Calculated properties

Task: estimate the HSE06 ΔSCF on r2SCAN+rVV10 geometries result for a Hf atom (in HHfI2O; bonded to O and 2 I, and to 3 O of the surface) of the adsorbed product of the step O-HfI3* + H2O → O-HfI2(OH)* + HI (earlier: HfI4 binds at O-H and loses I as HI) on hydroxylated monoclinic HfO2(-111), with 2.3 terminal OH and 2.3 bridging OH per nm² (coverage 0.76 per nm²) (remark: its lab check passed, but had no case like this; its calibration, in a metal, may not carry over; the product may have lower forms; less sure for a transition metal in a compound).
Answer: Hf 4f7/2 binding energy (referenced to the vacuum level of the adsorbate-free surface, calibrated to one measured line) 21.90 eV

Q: What does PBEsol ΔSCF on r2SCAN+rVV10 geometries give for a Hf atom (bonded to 4 Cl, and to 2 O of the surface) of intact adsorbed HfCl4 on α-quartz SiO2(0001) surface at a geminal hydroxyl coverage of 9.7 nm⁻² (surface concentration Γ = 0.70 nm⁻²) (remark: its lab check passed, but had no case like this; its calibration, in a metal, may not carry over; less sure for a transition metal in a compound)?
A: The Hf 4f7/2 binding energy (referenced to the vacuum level of the adsorbate-free surface, calibrated to one measured line) is 22.45 eV.